Computed values

[DFT (r2SCAN)] NbW3S8 (Pm): electronic DOS in a window of about ±0.4 eV centered on the Fermi energy = 0.372 states/eV per atom
[PET-OMAD-S (machine-learned potential)] monoclinic CSiTi₂ (P2₁/m, monoclinic): V/N = 12.6 Å³ per atom
[DFT (LDA)] Na2ZnHfO4 (C2/m), (010) surface, 7.8 Å film: EA = 2.91 eV
[WC] tetragonal As₂FeRbZr (I-4m2, tetragonal), (100) slab, t_film = 8.4 Å: electronic DOS in a window of about ±0.2 eV centered on the Fermi energy = 0.547 states/eV per atom, spin polarisation of the electronic states near the Fermi level = -74.00 %, largest single-site spin moment (m_max) = 2.640 μ_B